Simulation summary

PET-OMat-S (machine-learned potential) gives EuH2 (space group Fm-3m) a lowest zone-centre optic mode frequency (negative when imaginary) of 670.3 cm^-1.
PET-MAD-S 1.6 (machine-learned potential) predicts that ruthenium diboride (space group Pmmn) (uniaxially strained by -2.4% along [100]) has a lowest zone-centre optic mode frequency (negative when imaginary) of 137.6 cm^-1.